First-principles data

We ran r²SCAN+rVV10 on one Kr atom in SiO2 (amorphous) (diffusion bottleneck of a single cell, in an Si8O8 ring, centered 2.05 Å from the closest atom of the guest-free glass, closest contact d(Kr–O) = 2.69 Å) (remark: not checked against measurements; a learned potential made the glass) and found that its barrier to permeation (highest point of the easiest path through the glass, relative to the free gas) is 1.62 eV, its barrier to diffusion (highest point of the easiest path through the glass, relative to the lowest site) is 1.95 eV and its zero-point correction to the barrier to permeation is 0.02 eV.
When a surface W atom (bonded to H and 10 W, and to C of the adsorbate; level with the adsorbate-free surface's top heavy atom; one of 2 alike) beside reacted EtI (split into C2H5 (on W) and I (on W)) on bare W(110) surface (θ = 0.88 nm⁻²) is calculated with r²SCAN on r²SCAN+rVV10 geometries (remark: other products may be lower), the Bader charge of W (ground state) is 0.22 e, the Bader charge of W (with the core hole, counting its charge) is -0.36 e and the range of the initial-state W 4f7/2 shifts over the like atoms (highest less lowest) is 0.07 eV.
We ran transition-state theory on rev-vdW-DF2//r²SCAN+rVV10 (no better than guessing on published processes) on the initial uptake of tricarbonyl(trimethylenemethane)ruthenium after the inhibitor butylamine (100 Pa; a full layer wherever it stays) on bare Ru(0001) versus methylated amorphous SiO2 (a model of SiOCH), with 2.8 Si-CH3 and 1.4 OH per nm² (precursor at 10 Pa) (remark: this method missed its lab check on sticking probabilities; first steps on ideal surfaces, not a film's selectivity; one patch of a glass that a learned potential made; the limits are for a further step that takes 1 s or no time; the slab may have a lower form; this approach missed its lab check on selectivity; uptake on Ru(0001) is rough; uptake on SiOCH may be too low) and found that its lower limit of log10 of the uptake rate on Ru(0001) over that on SiOCH (250 °C) is 5.1, its lower limit of log10 of the uptake rate on Ru(0001) over that on SiOCH (350 °C) is 4.2, its upper limit of log10 of the uptake rate on Ru(0001) over that on SiOCH (250 °C) is 7.5 and its upper limit of log10 of the uptake rate on Ru(0001) over that on SiOCH (350 °C) is 8.3.
When tetrakis(dimethylamido)hafnium adsorbed on a full inhibitor layer of pivalic acid (bound by tBuCOOH + NH2* → C5H9O2* + NH3; 3.4 per nm²), less one molecule per cell, on a-Si3N4 with 4.3 NH2/nm² and 4.3 NH/nm² (cell footprint 1.16 nm²) is calculated with rev-vdW-DF2//r²SCAN+rVV10 (remark: not checked against measurements; one patch of a glass that a learned potential made; the slab has a lower form), the molecular adsorption energy (negative if bound) is -0.72 eV.
We ran harmonic transition-state theory on RPBE//rev-vdW-DF2 on dissociation of adsorbed SiHCl3 into SiCl3* and H* on Si-terminated t-MoSi2(112) (tetragonal) (remark: the reactant is unbound in this method, so this means little) and found that its log10 of the forward rate constant in s⁻¹ (200 °C) is 5.4, its log10 of the forward rate constant in s⁻¹ (300 °C) is 6.6 and its log10 of the forward rate constant in s⁻¹ (400 °C) is 7.4.
We ran B2GP-PLYP-D3(BJ)//ωB97X-D3(BJ) on the loss of H⁻ from MgH(NH2) on gas-phase electron attachment to leave neutral Mg(NH2) (remark: not checked against measurements) and found that its thermochemical threshold energy at 0 K is 2.37 eV.
When gaseous Ru(CO)5 (at 10 Pa with 100 Pa N2 as the bath gas) is calculated with unimolecular rate theory on PBE0-D3(BJ) (remark: the same calculation in ωB97M-V missed its lab check on main-group rates), the log10 of an upper bound on the total one-step unimolecular decomposition rate in s⁻¹ (100 °C) is -1.1, the log10 of an upper bound on the total one-step unimolecular decomposition rate in s⁻¹ (200 °C) is 2.6, the log10 of an upper bound on the total one-step unimolecular decomposition rate in s⁻¹ (300 °C) is 4.4, the log10 of an upper bound on the total one-step unimolecular decomposition rate in s⁻¹ (400 °C) is 5.4 and the temperature at which an upper bound on the total one-step unimolecular decomposition rate reaches 0.01 s⁻¹ is 85 °C.
We ran r²SCAN+rVV10//rev-vdW-DF2 on SiH3SiHSiH3 on Si-terminated CoSi2(111) with 6.3 preadsorbed CH2CHCH2 per nm² (1.12 nm² of surface per periodic cell) (remark: the same calculation in rev-vdW-DF2 missed its lab check on clean surfaces; the surface itself rearranges; an adsorbed state may be short-lived; a bond is so stretched that an adsorbate may be little more than its pieces; the search may have missed a lower arrangement of the layer; it binds differently on the clean surface) and found that its change in adsorption energy from the clean surface (positive if weaker) is 3.01 eV.
When Al [Fm-3m] (uniaxial strain ⊥ (100), zero transverse strain) is calculated with r2SCAN (remark: past the first instability in r2SCAN), the volume change (at 24% tensile strain) is 24.0 %, the volume change (at 27% tensile strain) is 27.0 %, the volume change (at 30% tensile strain) is 30.0 %, the volume change (at 33% tensile strain) is 33.0 % and the volume change (at 36% tensile strain) is 36.0 %.
When the gas-phase dissociative electron attachment e⁻ + AsMe2(NCO) → AsMe(NCO)⁻ + CH3 is calculated with PBE0-D3(BJ)//ωB97X-D3(BJ) (remark: not checked against measurements), the thermochemical threshold energy at 0 K is 1.39 eV.
When isolated Sn atom on a suspended pristine 1T-HfS2 monolayer is calculated with RPBE on r²SCAN+rVV10 geometries (remark: the same calculation in r2SCAN+rVV10 missed its lab check; may not be converged), the binding energy (at its deepest site, against the free atom, positive if bound) is 1.60 eV and the energy relative to the free atom (at the transition state for passing through) is 2.56 eV.
We ran r2SCAN on a Ga atom (bonded to 4 O; 3.96 Å from the defect) at an O vacancy holding two H (charge 0; as two H on metals; the missing O was bonded to 3 In and 1 Ga; nearest metals Ga at 1.9 Å, In at 2.3 Å, In at 2.4 Å, In at 2.8 Å and In at 3.6 Å) in amorphous InGaZnO4 with a low mass density of 5.53 g cm⁻³ (remark: not checked against measurements; a learned potential made the glass; includes a lasting rearrangement of the glass; with the core hole its sign may differ) and found that its initial-state Ga 1s binding-energy shift (relative to its element's mean in the defect-free film) is -0.02 eV and its initial-state Ga 1s binding-energy shift (relative to the same atom without the defect) is -0.02 eV.
When the etch step Cl2(g) → Cl (on a further H) + Cl (on the site's own Si and its neighbour Si), with the surface's Si-Si (the named bond) and Si-H parted, which frees HCl (the first reaction of Cl2 near the Si-Si chain bond of (*Si)(*SiH)SiCl2; once the site has reacted with 1 HCl) on H-covered Si(110) with one adatom bound to each topmost Si (computational cell spanning 1.25 nm² in the surface plane) is calculated with HSE06-D3(BJ)//r²SCAN+rVV10 (remark: its k-points omit Γ, so the gap may be too wide), the computed gap of the thin slab with its surface states (before the step) is 2.47 eV, the highest occupied level of the slab (before the step, relative to vacuum) is -5.81 eV, the lowest unoccupied level of the slab (before the step, relative to vacuum) is -3.34 eV, the computed gap of the thin slab with its surface states (at the transition state) is 1.62 eV and the computed gap of the thin slab with its surface states (with the products adsorbed) is 2.04 eV.
When the reaction Ru(C6H6)(chd) → C12H13Ru* + H* (by C-H scission; Ru(C6H6)(chd) = (benzene)(1,3-cyclohexadiene)ruthenium) at a full inhibitor layer of acetic acid (bound by AcOH → C2H3O2* + ½ H2; 7.6 per nm²), less one molecule per cell, on bare Ru(0001) (1.57 nm² cell, gas at 10 Pa) is calculated with transition-state theory on r²SCAN+rVV10 (remark: not checked against measurements; with estimated vibrations), the Arrhenius activation energy of the reaction from the adsorbed state (250 °C) is 2.03 eV, the log10 of the prefactor of the reaction from the adsorbed state in s⁻¹ (250 °C) is 12.9, the log10 of the rate constant of the reaction from the adsorbed state in s⁻¹ (250 °C) is -6.7, the log10 of the reverse rate constant in s⁻¹ (250 °C) is 7.8 and the log10 of the reaction probability per collision (250 °C) is -20.6.
We ran LC-ωPBE-D3(BJ)/SMD//B3LYP-D4 on the aqueous cleavage of the Si-O bond of Si(CH3)(OH)2-OSiH3 (a cluster model of a low-k organosilicate) by NH2O⁻ (3 further explicit waters, etchant at 1 mol/L, associative path) (remark: this method missed its lab check) and found that its Gibbs energy of the reactant complex relative to the separated reactants (25 °C) is -23.4 kJ/mol, its Gibbs energy of the first transition state relative to the separated reactants (Si-O forms, 25 °C) is 30.0 kJ/mol, its Gibbs energy of the intermediate relative to the separated reactants (adduct, 25 °C) is 18.1 kJ/mol, its Gibbs energy of the second transition state relative to the separated reactants (Si-O breaks, 25 °C) is 40.0 kJ/mol and its Gibbs energy of the product complex relative to the separated reactants (25 °C) is -2.6 kJ/mol.
When Cl on O's site next to a vacancy of O in α-Al2O3 [R-3c] (in its lowest form at each charge) is calculated with r2SCAN (remark: not checked against measurements), the transition level above valence band (+1/0) is 5.81 eV, the pressure coefficient of the transition level's height above the valence band (+1/0) is 21 meV/GPa and the pressure coefficient of the transition level's depth below the conduction band (+1/0) is 28 meV/GPa.
We ran LC-ωPBE + transition-state theory with a kT/h prefactor on a Si dangling bond (backed by three Si, a centre of the Pb family) near the interface of SiO2 on (110) silicon (0.7 Å into the Si from interface 2, total charge 0, reaction: Si• + HF → Si-F + H) (remark: one path at one site in one model; the released atom ends up bonded, not free; an end point may not be fully relaxed; more than one step, with one saddle converged; not checked against measurements) and found that its log10 of the zero-point-corrected reverse rate per second (at 125 °C) is -0.2 and its log10 of the zero-point-corrected reverse rate per second (at 400 °C) is 5.4.
When one H2O molecule in OSG (SiCOH) with a Si-CH2-Si to Si-O-Si ratio of 1:3 (Si32C16O48H32 cell) (deepest energy well in a single cell, centered 2.22 Å from the closest atom of the undisturbed matrix, with a closest contact of 1.92 Å between H and O) is calculated with r²SCAN on r²SCAN+rVV10 geometries (remark: not checked against measurements; the glass is a bond-switching model), the solution energy (from the free gas, negative if bound) is -0.40 eV.
When an adsorbed layer of (CH3)3CN on Si-terminated Mo5Si3(110) (1.68 nm² of surface per periodic cell) is calculated with rev-vdW-DF2 (remark: not checked against measurements; at best metastable in rev-vdW-DF2; a forced packing, past saturation; may be far too high, as forms that rebuild the surface were set aside), the mean formation energy per adsorbate (6.0 per nm², against CH4(g), NH3(g) and H2(g)) is 4.27 eV.
We ran PBE0-D3(BJ)/SMD//B3LYP-D4 on the wet-etch step in which H2SO4 in water breaks the In-P bond of the InP cluster model In(OH)2(H2O)-PH2 (3 extra explicit H2O, [preassociated etchant] = 1 M, via initial coordination of the entering group to the metal) (remark: this method missed its lab check; the metal has fewer neighbors than in many solids, so may react far more easily than its film; the metal may hold too few waters; ωB97M-V's barriers on metals are below measured ones) and found that its Gibbs energy barrier at 25 °C (largest rise from the reactants or any minimum reached first) is 78.5 kJ/mol and its log10 of the Eyring rate per bond in s⁻¹ (25 °C, 1 mol/L of preassociated etchant) is -1.0.
We ran harmonic transition-state theory on optB88-vdW//rev-vdW-DF2 on the surface step H2O* + Cl* ⟶ HCl* + OH* on Al3Ta(110) terminated by Al (remark: the same calculation in rev-vdW-DF2 missed its lab check on barriers) and found that its log10 of the backward rate constant in s⁻¹ (300 °C, per site at unit coverages) is 11.3.
When an epitaxial Mo film lattice-matched in plane to single-layer WSe2 (1 ML coverage) is calculated with r²SCAN+rVV10, the work function is 4.35 eV, the shortest distance from the first layer to substrate Se is 2.43 Å, the Bader charge per atom of the first layer is 0.41 e, the magnitude of the top layer's Hirshfeld spin moment per atom is 0.00 μB and the top layer's d-band centre relative to the Fermi level is -0.34 eV.
We ran LDA on a rock-salt MgO supercell with 1 of its 16 Mg atoms replaced by Be ((001) film at +1% biaxial strain, space group Cm, pseudocubic axes a ≤ b, single domain at 0 K and fixed strain) (remark: not checked against measurements; r2SCAN+rVV10 misses the rise in permittivity seen in real (Be,Mg)O films) and found that its permittivity between fields of ±1 MV/cm (normal to the film) is 9.30, its polarization induced by 1 MV/cm (normal to the film, in the stiffer sense) is 0.73 μC/cm² and its energy density stored at 1 MV/cm (normal to the film, in the stiffer sense) is 0.36 J/cm³.
When the band of the bend of PH bonded to Ga, In and P (the lower in wavenumber of 2 such; one mode per cell) at the reacting site before the step PH3(g) + H* → PH2* + H2(g) (at a surface P atom; with one H on each dimer) on H-covered In0.5Ga0.5P(001)-2×2 (cell covering 1.3 square nanometres) is calculated with PBEsol (remark: not checked against measurements; rough, from few k-points), the infrared intensity (per cell, summed over both in-plane directions) is 180 km/mol.